Simulation summary

| formula | space group | system | functional | remark | electron effective mass [m_0] |
|---|---|---|---|---|---|
| MgCuP | P63mc | - | r2SCAN | - | 0.35 |
| CdGeBr4 | C2/m | - | r2SCAN+rVV10 | - | 0.47 |
| triclinic ordered CoSeBr0.25Cl0.75 | P1 | - | r2SCAN+rVV10 | doubtful | 0.71 |
| monoclinic ordered Mg0.5Hg0.5Se0.25Te0.75 | Pm | - | HSE06 | - | 0.12 |
| orthorhombic NaSr2Pb2B3N6 | Fmmm | - | mTASK | - | 0.44 |
| rhombohedral CaYPS | R3m | - | AM05 | doubtful | 0.29 |
| MgCdTe2 | Cm | - | SOGGA | - | 0.12 |
| triclinic CrGe2F6 | P-1 | 2D sheet, 2-layer | HISS | - | 2.02 |
| monoclinic ordered Zn0.75Cd0.25S0.25Se0.5Te0.25 | Pm | - | PBEsol+D3(BJ) | - | 0.09 |
| Cs2KRhCl6 | Fm-3m | - | HISS+SOC | - | 0.90 |
| AlGa2Si3P3 | Cm | - | PBEsol | doubtful | 0.32 |
| tetragonal Rb2SrSnTe4 | I-42m | - | SCAN+rVV10 | - | 0.43 |
| monoclinic ordered MgAcGeI0.75Br0.25 | Pm | - | rev-vdW-DF2 | doubtful | 0.52 |
| PbGe2Br6 | C2/m | sheet, 1 layer | r2SCAN | - | 0.32 |
| BeHg2S3 | Cmc21 | - | PBEsol | - | 0.13 |
| tetragonal Li2RaGeTe4 | I-42m | - | LAK | - | 0.35 |
| tetragonal InAl2NP2 | I-4m2 | - | r2SCAN+SOC | - | 0.13 |
| rhombohedral MgBe2Zn2S5 | R3m | - | PBEsol | doubtful | 0.43 |
| Ga2Al3PAs4 | R3m | - | LDA | - | 0.10 |
| tetragonal Hg2SiTe4 | I-42m | - | TM | - | 0.11 |
| orthorhombic K4Ag3AuC8 | Fmmm | - | HSE06 | - | 0.46 |
| tetragonal HfZrPt2GaBi | I-4 | - | r2SCAN+D3(BJ)-ATM | - | 0.77 |
| Ag4Hg2SiGeS8 | Pm | - | MS0 | - | 0.16 |
| triclinic GaB4As3PSb | P1 | - | HSE06 | doubtful | 0.29 |
| orthorhombic CdHg2S3 | Imm2 | - | r2SCAN | - | 0.04 |
| monoclinic Ir2BiAsS2 | P21 | - | PBEsol | doubtful | 0.57 |
| monoclinic Sc2C3N6 | C2/m | - | PBEsol | - | 0.81 |
| GaAl3P2Sb2 | Cm | - | r2SCAN | - | 0.23 |
| LaLuO3 | C2/m | - | PBEsol+D3(BJ) | - | 1.26 |
| monoclinic MgZnBiSbN4 | Pc | - | mBJ | - | 0.60 |
| orthorhombic ordered Rb2K4Sb0.5As0.5Bi | Imm2 | - | SCAN+rVV10 | doubtful: the gap is so narrow that the bands may be inverted | 0.09 |
| LaAuAsH | P3m1 | - | v2-sregTM | - | 0.67 |